Calculated properties

Formula, Space group, Method, Remark, Result
Sr2P2O7, C2/m, LDA, doubtful, hole effective mass m_h* harmonically averaged over directions 2.634 mₑ
monoclinic CsKPb₂O₃, "C2, monoclinic", PBEsol, -, hole effective mass m_h* harmonically averaged over directions 0.345 mₑ; arithmetic mean of the Voigt and Reuss shear moduli 9.86 GPa; E_VRH 25.31 GPa; maximum zone-centre vibrational frequency of the computational cell 572.1 cm⁻¹; energy relative to the composition-weighted average of K₂Pb₂O₃ and Cs₂Pb₂O₃ in their I213 forms 13.34 meV/atom; Hill-averaged Poisson ratio 0.284
orthorhombic MgHg₂SSe₂, "Cmc2₁, orthorhombic", HLE17, -, hole effective mass m_h* harmonically averaged over directions 0.387 mₑ
rhombohedral Ga₂Al₃P₂Sb₃, "R3m, rhombohedral", mTASK, -, hole effective mass m_h* harmonically averaged over directions 0.187 mₑ
monoclinic Mg₂ZnAsClI₂, "Pm, monoclinic", PBEsol, doubtful, hole effective mass m_h* harmonically averaged over directions 0.375 mₑ
tetragonal Zn₄SSe₂Te, "I4̄2m, tetragonal", PBEsol, -, hole effective mass m_h* harmonically averaged over directions 0.259 mₑ; arithmetic mean of the Voigt and Reuss shear moduli 28.78 GPa; E_VRH 75.03 GPa; elastic modulus C11 87.79 GPa; elastic modulus C12 51.27 GPa
RbHI2, C2/c, TASK, -, hole effective mass m_h* harmonically averaged over directions 0.963 mₑ
cubic Ba₂ZrPtO₆, "Fm3̄m, cubic", TASK, doubtful, hole effective mass m_h* harmonically averaged over directions 1.966 mₑ
tetragonal Ba₂MgTe₂Cl₂, "I4/mmm, tetragonal", r2SCAN+rVV10+SOC, -, hole effective mass m_h* harmonically averaged over directions 0.495 mₑ
rhombohedral Pb₄CdSTe₄, "R3m, rhombohedral", r2SCAN+rVV10, -, hole effective mass m_h* harmonically averaged over directions 0.227 mₑ
triclinic In₂AlGaTe₆, "P1, triclinic", PBEsol+D3(BJ), -, hole effective mass m_h* harmonically averaged over directions 0.205 mₑ
monoclinic GeS₂O₈, "C2/m, monoclinic", r2SCAN+D3(BJ), doubtful, hole effective mass m_h* harmonically averaged over directions 3.981 mₑ
orthorhombic Sr₂ZnPAs, "Cmc2₁, orthorhombic", PBEsol, -, hole effective mass m_h* harmonically averaged over directions 0.280 mₑ; arithmetic mean of the Voigt and Reuss shear moduli 30.47 GPa; E_VRH 75.93 GPa; Hill-averaged Poisson ratio 0.246; longitudinal acoustic velocity (polycrystalline average) 4.463 km/s
cubic Ca₃GeO₅, "P4̄3m, cubic", r²SCAN, -, hole effective mass m_h* harmonically averaged over directions 2.146 mₑ
rhombohedral CdLuAsS, "R3m, rhombohedral", AM05, -, hole effective mass m_h* harmonically averaged over directions 1.194 mₑ
rhombohedral Cd₂Zn₅STe₆, "R3m, rhombohedral", PBEsol, doubtful: the gap is so narrow that the bands may be inverted, hole effective mass m_h* harmonically averaged over directions 0.184 mₑ